First-principles data

crystal, system, theory, remark, "migration barrier in the easiest direction minus the bulk's, plus the segregation energy [eV]"
diffusion of the Si self-interstitial along the coincidence interface of tetragonal MoSi2(110) with N-terminated wurtzite AlN(000-1), "4:9 surface unit cells, twist angle 0.1°, in-plane strain in AlN of -2.8% and -3.1%", RPBE, the same calculation in r2SCAN missed its lab check; an idealized interface, -3.66
diffusion of the Si self-interstitial along the Σ3 (112)[1-10] symmetric tilt grain boundary in fluorite CoSi2, -, r2SCAN, "not checked against measurements; the defect's lowest form includes an antisite, and might come apart", -2.25